First-principles data

Sn diffusion in Rh (bulk) was studied in DFT (r2SCAN) (remark: this method missed its lab check), where its energy of the substitutional Sn above the most stable state of Sn there equals 0.00 eV and its energy of the pair of substitutional Sn and a vacancy on Rh sites above the most stable state of Sn there equals 1.50 eV.